gallium dangling bond back-bonded to three nitrogen atoms near the interface of SiO2 with the (1-100) surface of GaN, 0.7 Å into the GaN from interface 2, total charge 0, reaction: Ga• + H2 → Ga-H + H by RPBE (remark: one path at one site in one model; a doubtful saddle; no saddle lies above both ends; not checked against measurements) → transition-state energy relative to the isolated neutral dangling bond and gas-phase H2 1.85 eV
reaction Ti(CH3CH(CH3)O)* → Ti(CH3C(CH3)O)* + H* on N/Ti-terminated TiN(100) by RPBE//rev-vdW-DF2 (remark: the barrier may be too low, as DFT didn't follow the whole path; the top lies below the separated reactants or products) → ETS − EIS, with the adsorbed reactant as initial state 0.77 eV
InGaZnO4 with an amorphous structure, O atom (bonded to 1 In and 2 Ga; 3.19 Å from the defect) at interstitial H (charge +1; as a hydroxyl; nearest metals Ga at 2.4 Å, Ga at 2.6 Å, In at 2.7 Å, In at 2.8 Å and In at 2.8 Å) by DFT (r2SCAN) (remark: not checked against measurements; a learned potential made the glass; without the cell's charged background, about 0.2 eV higher per unit of positive charge; with the core hole its sign may differ) → initial-state O 1s core-level shift (CLS) from the mean O binding energy in the defect-free film -0.38 eV, initial-state chemical shift of the O 1s XPS binding energy from the same atom's defect-free value 0.20 eV
tetragonal pentamolybdenum trisilicide (space group I4/mcm) by PBEsol + Boltzmann transport (remark: the same calculation in r2SCAN missed its lab check; the mean free path is too short for Boltzmann transport to be reliable) → ρph along the a axis at 373 K 53.4 μΩ cm, c-axis phonon-limited resistivity at 373 K 62.8 μΩ cm, directionally averaged electron-phonon resistivity at 373 K 56.2 μΩ cm
non-crystalline In–Ga–Zn oxide with [In]:[Ga]:[Zn] = 2:1:1, O atom (bonded to 1 In, 1 Ga and 2 Zn; 3.00 Å from the defect) at an O vacancy (charge 0; the missing O was bonded to 1 Ga and 2 Zn; nearest metals Ga at 1.6 Å, Zn at 1.6 Å, Zn at 2.8 Å, Zn at 3.0 Å and Zn at 3.3 Å) by HSE06 on r²SCAN geometries (remark: such values missed their lab check; a learned potential made the glass) → ¹⁷O C_Q 2.07 MHz
rutile SnO2 (space group P42/mnm), Mn on Sn's site, in its lowest form at each charge by DD-r²SCAN (remark: the supercell may bias an open shell's anisotropy; not checked against measurements) → minimum principal component of the elastic dipole tensor, charge state +1, Fermi level at the valence band maximum (positive for expansion) -13.1 eV, middle of the three eigenvalues of the elastic dipole P, charge state q = +1, Fermi level pinned at the VBM, P > 0 for expansion -11.6 eV, largest elastic dipole eigenvalue at charge +1, Fermi energy at the valence-band maximum (positive if the lattice expands) -5.9 eV
the gas-phase dissociative ionization e⁻ + AlMe(NMe2) → AlMe + NMe2⁺ + 2 e⁻ by r²SCAN-D4//ωB97X-D3(BJ) (remark: not checked against measurements; a ground state's spin is unsure; the ion is taken intact, though it has a lower isomer) → 0 K thermochemical limit for the reaction 11.11 eV
amorphous HfO2 with 6.7 OH groups/nm², C atom (bonded to 3 H and Al; C-Al 1.99 Å) of intact adsorbed AlMe3, coverage 0.84 per nm² by PBEsol ΔSCF on r²SCAN+rVV10 geometries (remark: its lab check passed, but had no case like this; one small patch, and a learned potential made the glass; a bond of the surface opens) → C 1s core ionization energy (relative to the vacuum level of the surface with no adsorbate, calibrated using one experimental peak) 288.04 eV
gaseous SiF3(NHtBu)⁺, doublet, cation of: (tert-butylamino)trifluorosilane by ωB97X-D3(BJ) → q_Hirshfeld(Si) 0.72 e, Hirshfeld charge on each F atom -0.14 e, Hirshfeld charge on the tert-butylamido ligand 0.69 e, Hirshfeld spin population on the Si atom 0.05, Hirshfeld spin population ρ_spin of each F 0.00, Hirshfeld spin population on the tert-butylamido ligand 0.93
clean Mo(110) surface, reaction MoO2Cl2 → MoOCl2* + O* at a full inhibitor layer of methanethiol (bound by MeSH → CH3S* + ½ H2; 7.8 per nm²), 1.54 nm² cell by r²SCAN+rVV10 (remark: not checked against measurements; the top may be a constrained point on the way into the layer) → transition-state level, with the zero of energy at the separated reactants -0.49 eV, shift of the transition-state energy by the inhibitor, inhibited less uninhibited surface, each at its best site 4.67 eV
bare Ru(10-10), reaction aniline → C6H6N* + H* (by C-H scission), 0.92 nm² cell by r²SCAN+rVV10 (remark: this method missed its lab check on barriers; r2SCAN+rVV10's magnetism here may be an artefact) → activation energy Ea referenced to the adsorbed state 0.29 eV, transition-state level, with the zero of energy at the separated reactants -2.87 eV
H-covered 4H-SiC(000-1) with bilayer steps, apart from the reacting sites, reaction F* + H* → HF(g) (recombinative desorption) at an atom of a step's edge and a top atom bonded to it (Si-F and C-H), 2.62 nm² cell by r²SCAN+rVV10 (remark: the saddle may be that of another motion) → net Bader charge of the reacting C atom at the saddle point -2.78 e, net Bader charge of the reacting Si atom at the saddle point 2.73 e, net Bader charge of the reacting F atom at the saddle point -0.75 e, net Bader charge of the reacting H atom at the saddle point 0.70 e
polar orthorhombic (Pca21) HfO2 with Al on 6.25% of the cation sites and compensating vacancies on 1.56% of the O sites, (001) film at -3% biaxial strain, one quasi-random Hf30Al2O63 cell, single domain, axis 1 the long one and 3 along the polarization as counted from fluorite by r²SCAN+rVV10 (remark: not checked against measurements) → elastic constant C11 453 GPa, elastic constant C22 427 GPa, elastic constant C33 462 GPa, elastic constant C23 171 GPa, elastic constant C13 139 GPa, elastic constant C12 220 GPa
perovskite cell of 4 SrTiO3 units with 3 of its strontium atoms replaced by barium, lowest arrangement found, stress-free, space group Pm, pseudocubic axes a ≤ b ≤ c, single domain at 0 K and fixed strain by DFT (LDA) (remark: the same calculation in r2SCAN+rVV10 missed its lab check; a lower form of the perovskite cell exists; seems to include a switch that may be irreversible; the cell is polar, so this may be a frozen ferroelectric's response; omits the quantum motion that keeps real SrTiO3 non-polar) → differential permittivity along a averaged over fields from −1 to +1 MV/cm 240, a-axis polarisation induced by a field of 1 MV/cm in the less polarisable sense 9.44 μC/cm², stored energy density at 1 MV/cm along a (stiffer field polarity) 3.89 J/cm³, change in a-axis polarization from 0 to 1 MV/cm for the field polarity with the larger response 32.81 μC/cm², energy storage density (ESD) at 1 MV/cm in the softer of the ±a directions 3.45 J/cm³
H-covered Si(001)-2×1, strained by +1.5% in its plane, reaction H* + H* → H2(g) (recombinative desorption) at the two atoms of one dimer (Si-H and Si-H), 2.44 nm² cell by RPBE//r²SCAN+rVV10 (remark: r2SCAN+rVV10 missed its lab check on barriers) → energy barrier 2.53 eV, activation energy of the reverse reaction starting from the adsorbed products 0.66 eV
aluminum nitride (AlN) (space group P6_3mc), wurtzite structure, under a constant hydrostatic pressure of 4 GPa, in tension along [2-1-10], other stresses relaxed, stress and strain counted from the hydrostatic state by HSE06 on r²SCAN geometries (remark: on a coarse k-mesh that may miss the band edges) → band gap at the r2SCAN maximum stress 4.62 eV
reaction TeO2(OH)(g) → TeO2(g) + OH(g) by r²SCAN-D4//ωB97X-D3(BJ) (remark: not checked against measurements) → BDE at 0 K 1.61 eV
BCl3 on the GaN(0001) surface with 3/4 ML NH2 and 1/4 ML NH3 on the top Ga atoms, coverage 0.95 per nm², intact by r²SCAN+rVV10 (remark: the slab has an unscreened polarization field) → min. d(B–N), adsorbate B to surface N 1.59 Å, shortest hydrogen bond donated by surface N-H groups, H···Cl distance 2.27 Å, maximum change in B–Cl bond length upon adsorption 0.155 Å
cubic boron arsenide, Se replacing As (Se_As), charge +1 by DFT (r2SCAN) → Se displacement from the ideal lattice site 0.00 Å
isolated neutral H–Hg atom pair, lowest electronic state found, head-on collision, by centre-of-mass energy by scalar-relativistic CCSD(T) (remark: not checked against measurements) → r_min(E = 1 eV) 1.332 Å, r_min(E = 3 eV) 1.193 Å, r_min(E = 10 eV) 0.989 Å, r_min(E = 30 eV) 0.778 Å, r_min(E = 100 eV) 0.556 Å, r_min(E = 300 eV) 0.3811 Å
(Zn, Zr)-codoped w-GaN with Zn on 16.7% and Zr on 16.7% of cation sites, (0001) film at +2% biaxial strain, one quasi-random Ga32Zn8Zr8N48 cell by DFT-PBEsol (remark: not checked against measurements) → kt² 13.5 %
beta-Si3N4 (space group P63/m), C on N's site next to interstitial O, charge 0, Cs symmetry by PBEsol at r²SCAN's lattice → O–C bond length at the defect 1.368 Å
hydrogenated amorphous silicon nitride (SiN:H) with 20% H (modelled as Si44N62H26), reaction Si-N + H2 → Si-H + H-N of one molecule with one Si-N bond, at one 1.71 Å bond picked as typical, with the attacked Si bonded to 4 N, and the leaving N to 3 Si at angles of 111° and 131° to the bond, with the molecule beside it, before it reacts by r²SCAN+rVV10 (remark: the glass is a bond-switching model) → interatomic distance from the attacked Si center to the leaving-group N 1.71 Å, distance of the molecule's attacking hydrogen atom from the attacked silicon atom 4.54 Å, distance between the attacking H of the molecule and the transferred H 0.74 Å, distance d(N–H) between the leaving and transferred atoms 5.75 Å
zero-bias MIM junction of FE HfO2(001) (Pca2_1) with Hf(0001) on both sides, 8 cation planes thick, hcp Hf strained to fit the film, abrupt single-domain model, polarization counted from cubic fluorite, at the interface that the polarization points away from by r²SCAN+rVV10 (remark: not checked against measurements; the electrode is strained by up to 5.6%) → interlayer spacing between the last cation layer of the film and the first electrode layer 2.90 Å, interface-plane rumpling on the electrode side 0.29 Å, area-normalized Bader charge of the adjacent half-electrode 5.83 e/nm², average net charge on the film's outermost oxygen atoms from Bader analysis -1.38 e, Δz_max of the film's O beyond its outermost cations 1.67 Å
bare (110) face of NiAl, C atom (in C3NiO3; bonded to O and Ni) of reacted Ni(CO)4 (split into C3NiO3 (on Al and Ni) and CO (on Ni)), coverage 1.08 per nm² by RPBE ΔSCF on r²SCAN+rVV10 geometries (remark: not checked against measurements; other products may be lower) → C 1s BE shift (adsorbate-free surface WF added, ref. C bound to O and Ni in Ni(CO)4 gas) -3.09 eV
amorphous gallium-zinc oxide (1:5 Ga:Zn), O atom (neighbours Zn at 1.93 Å (which has 4 O), Zn at 1.95 Å (3 O), Ga at 1.96 Å (4 O), Zn at 1.97 Å (4 O); 2.86 Å from the defect) at an O vacancy (charge +2; the missing O was bonded to 4 Zn; nearest metals Zn at 2.4 Å, Zn at 2.5 Å, Zn at 2.5 Å, Zn at 2.7 Å and Zn at 3.6 Å) by LAK ΔSCF on r²SCAN geometries (remark: not checked against measurements; a learned potential made the glass; without the cell's charged background, about 0.2 eV higher per unit of positive charge) → XPS chemical shift ΔEb of the O 1s level relative to its mean in the defect-free film 1.05 eV
SiO on Si-terminated CoSi2(111) by rev-vdW-DF2 (remark: this method missed its lab check on binding energies) → G_ads (harmonic), 10 Pa, 200 °C -1.19 eV, G_ads (harmonic), 10 Pa, 300 °C -0.94 eV, G_ads (harmonic), 10 Pa, 400 °C -0.69 eV
isolated neutral Hg–Tl atom pair, lowest electronic state found, relative to the separate atoms by scalar-relativistic Hartree-Fock (remark: not checked against measurements; lacks spin-orbit coupling, which matters here) → E_int at R = 2 Å 7.157 eV, E_int at R = 2.2 Å 3.334 eV, E_int at R = 2.4 Å 1.589 eV, E_int at R = 2.6 Å 0.773 eV, E_int at R = 2.8 Å 0.382 eV
B-substituted 3C-SiC (F-43m, 0.926% of the Si sublattice, dopant concentration 4.5×10²⁰ cm⁻³), periodic array of neutral dopants, at the undoped r2SCAN lattice, no spin-orbit coupling by TASK on r²SCAN geometries (remark: not checked against measurements) → impurity potential seen by holes 0.05 eV from EV at a crystal momentum transfer of 0.48 Å⁻¹ (rms matrix element × V_cell) 58 eV Å³
amorphous WO3 with an OH density of 4.1 nm⁻², as a model of native W oxide, reaction [C2H3O2]* + HfCl4 → Cl* + [C2H3O2]HfCl3 at a full inhibitor layer of acetic acid (bound by AcOH + OH* → C2H3O2* + H2O; 3.4 per nm²), less one molecule per cell,, 1.46 nm² cell by HSE06-D3(BJ)//r²SCAN+rVV10 (remark: not checked against measurements; in the adsorbed product the ligand only bridges to the surface; one patch of a glass that a learned potential made) → adsorbed-product state energy with respect to the isolated reactants -0.39 eV
Mn at the Σ5 (210)[001] symmetric tilt grain boundary in fcc Rh, substituting for Rh, 3.1 solute atoms per nm² by PBEsol + Landauer transport (remark: the same calculation in r2SCAN missed its lab check on pure metals' clean boundaries; what a magnetic solute adds depends strongly on the functional; may not be converged) → change in specific resistance relative to the clean grain boundary 0.099 fΩ m², resistance-area product 0.417 fΩ m², mean electron reflectance 49.4 %, Landauer conductance per unit area 1.185 ×10¹⁵ S/m²
bare Pt(111), dicarbonyl(cyclopentadienyl)(ethyl)ruthenium adsorbed, 1.07 nm² cell, gas at 10 Pa by transition-state theory on rev-vdW-DF2//r²SCAN+rVV10 (remark: this method missed its lab check on desorption; its electronic state is in doubt) → log₁₀ of the equilibrium fractional surface coverage of the undissociated molecule at 250 °C, reactions excluded 0.0